When a Co₈Fe(301) slab in I4/mmm is calculated with RPBE, the ΔE_ads of undissociated CO at the RPBE level is -1.40 eV.